First-principles data

demicheleite-(Br) (BiSBr) (#62), uniaxially strained by +1.2% along [010] | PET-OMat-S+D3(BJ) (machine-learned potential) | strain energy: 0.574 meV per atom | uniaxial stress (+ tensile, − compressive): 0.542 GPa
AlSn (#187), uniaxially strained by -1.5% along [0001] | PET-OMAD-S (machine-learned potential) | strain energy: 1.639 meV per atom | uniaxial stress (+ tensile, − compressive): -1.537 GPa
MgSiO₃ (#155), ε = +2.4% along [11̄00], all other strain components zero | DFT-PBE | strain energy: 4.975 meV per atom | uniaxial stress (+ tensile, − compressive): 7.780 GPa
AgIn (#123), +2.4% equibiaxial strain in (001) | r2SCAN+D4 (remark: doubtful) | strain energy: 7.783 meV per atom
PtPdSi2 (Pmn21), +2% biaxial strain in the (010) plane, other dimensions held | DFT (r2SCAN) (remark: doubtful) | strain energy: 14.36 meV per atom
NaNbS₂ (#194), +1.5% equibiaxial strain in (112̄0) | DFT-PBEsol | strain energy: 4.106 meV per atom | mean biaxial stress (tension positive): 2.483 GPa
NbMo₃C₂N₂ (#156), +1.2% equibiaxial strain in (0001) | PET-MAD-S 1.6 (machine-learned potential) | strain energy: 4.736 meV per atom | mean biaxial stress (tension positive): 5.930 GPa
InGaN₂ (#160), uniaxially strained by -0.5% along [0001] | PET-OMat-S (machine-learned potential) | strain energy: 0.309 meV per atom | uniaxial stress (+ tensile, − compressive): -1.366 GPa
GaAl3O6 (R3), +1.5% biaxial strain in the (0001) plane, other dimensions held | MACE-MPA-0 (machine-learned potential) | strain energy: 7.177 meV per atom | mean biaxial stress (tension positive): 8.234 GPa
In₆As₅Sb (#6), +1.5% shear, axes [010] and [100] | DFT-PBE | strain energy: 0.527 meV per atom | τ: 0.371 GPa
MgZn₅O₆ (#156), uniaxially strained by +2% along [11̄00] | rigid-ion Morse (force field) | strain energy: 1.455 meV per atom | uniaxial stress (+ tensile, − compressive): 2.026 GPa
FeSbAs (#31), -0.5% equibiaxial strain in (001) | PET-OMAD-S (machine-learned potential) | strain energy: 0.779 meV per atom | mean biaxial stress (tension positive): -1.482 GPa
LaSO (Cmce), -2.25% biaxial strain in the (001) plane, other dimensions held | DFT (r2SCAN) | strain energy: 14.39 meV per atom | mean biaxial stress (tension positive): -5.316 GPa
Cd₃HgSe₂Te₂ (#25), -2% equibiaxial strain in (001) | PBE+D3 | strain energy: 2.577 meV per atom | mean biaxial stress (tension positive): -0.697 GPa
Nb₄N₅ (#87), -4.5% (100) biaxial strain, out-of-plane dimension fixed | PET-MAD-S 1.6 (machine-learned potential) | strain energy: 107.7 meV per atom | mean biaxial stress (tension positive): -39.26 GPa
cubic BaSnO₃, uniaxially strained by -0.5% along [111] | vdW-DF2 | strain energy: 0.220 meV per atom | uniaxial stress (+ tensile, − compressive): -0.926 GPa